| Compound | Symmetry | System | Functional | Result |
|---|---|---|---|---|
| (001) orthorhombic RbSb surface | P212121 | 19.1 Å slab | hybrid DFT (HSE06) | average distance from each atom to its closest neighbor 3.261 Å; slab thickness d between the centres of the outermost atoms 18.05 Å; shortest interatomic distance 2.854 Å |
| (001) orthorhombic NbTa2C3 surface | Cmcm | 4.4 Å slab | DFT (r2SCAN) | average distance from each atom to its closest neighbor 2.143 Å; slab thickness d between the centres of the outermost atoms 2.412 Å; shortest interatomic distance 2.098 Å |
| Zn5S4Se | I-4m2 | (100) surface, 7.7 Å film | DFT (r2SCAN) | average distance from each atom to its closest neighbor 2.291 Å; slab thickness d between the centres of the outermost atoms 6.210 Å; shortest interatomic distance 2.260 Å |
| Al6Cu3Ir | - | film with its surfaces parallel to the (11-20) planes, ca. 8 Å thick, outermost aluminum exchanged for cobalt | DFT-PBEsol | average distance from each atom to its closest neighbor 2.370 Å; thickness between the outermost atoms 6.695 Å; separation between a replacement atom and the closest atom in the rest of the thin film 2.349 Å |
| (11-20) hexagonal ordered SrAuP0.5As0.5 surface | P-6m2 | 6.6 Å slab | DFT (r2SCAN) | average distance from each atom to its closest neighbor 2.688 Å; slab thickness d between the centres of the outermost atoms 4.897 Å; shortest interatomic distance 2.425 Å |
| (100) tetragonal AlIr4 surface | I4/m | 9.0 Å slab | DFT (r2SCAN) | average distance from each atom to its closest neighbor 2.596 Å; slab thickness d between the centres of the outermost atoms 8.160 Å; shortest interatomic distance 2.562 Å |
| (11-20) trigonal InAgTe2 surface | P3m1 | 9.1 Å slab | DFT-PBEsol | average distance from each atom to its closest neighbor 2.730 Å; slab thickness d between the centres of the outermost atoms 7.956 Å; shortest interatomic distance 2.662 Å |
| (010) monoclinic Sc5GeS5 surface | C2/m | 7.8 Å slab | DFT (r2SCAN) | average distance from each atom to its closest neighbor 2.549 Å; slab thickness d between the centres of the outermost atoms 5.750 Å; shortest interatomic distance 2.494 Å |
| (100) tetragonal MoZr2Ge2 surface | P4/mbm | 6.8 Å slab | DFT (r2SCAN) | average distance from each atom to its closest neighbor 2.677 Å; slab thickness d between the centres of the outermost atoms 5.627 Å; shortest interatomic distance 2.633 Å |
| (001) monoclinic Zn2Ag2Au3 surface | C2/m | 12.6 Å slab | DFT (r2SCAN) | average distance from each atom to its closest neighbor 2.655 Å; slab thickness d between the centres of the outermost atoms 11.35 Å; shortest interatomic distance 2.581 Å |
| (110) cubic AlNiCoNb surface | F-43m | 4.2 Å slab | DFT (r2SCAN) | average distance from each atom to its closest neighbor 2.424 Å; slab thickness d between the centres of the outermost atoms 2.102 Å; shortest interatomic distance 2.416 Å |
| (10-10) hexagonal Al3RhIr2Hf3 surface | P-62m | 18.6 Å slab | DFT (r2SCAN) | average distance from each atom to its closest neighbor 2.621 Å; slab thickness d between the centres of the outermost atoms 16.96 Å; shortest interatomic distance 2.514 Å |
| (10-10) hexagonal Pt2Ca surface | P63/mmc | 4.6 Å slab | DFT (r2SCAN) | average distance from each atom to its closest neighbor 2.787 Å; slab thickness d between the centres of the outermost atoms 3.334 Å; shortest interatomic distance 2.578 Å |
| (11-20) hexagonal CuSrGe surface | P63/mmc | 6.2 Å slab | DFT (r2SCAN) | average distance from each atom to its closest neighbor 2.613 Å; slab thickness d between the centres of the outermost atoms 4.057 Å; shortest interatomic distance 2.303 Å |
| (110) monoclinic SnRhTe surface | P21/c | 8.8 Å slab | DFT (r2SCAN) | average distance from each atom to its closest neighbor 2.570 Å; slab thickness d between the centres of the outermost atoms 8.664 Å; shortest interatomic distance 2.493 Å |
| (11-20) rhombohedral TbCsS2 surface | R-3m | 4.1 Å slab | DFT-PBEsol | average distance from each atom to its closest neighbor 2.810 Å; slab thickness d between the centres of the outermost atoms 2.755 Å; shortest interatomic distance 2.583 Å |